tetragonal Co2GaNb2Sb [I-42d, #122]
functional: r²SCAN+rVV10
bulk modulus: 182 GPa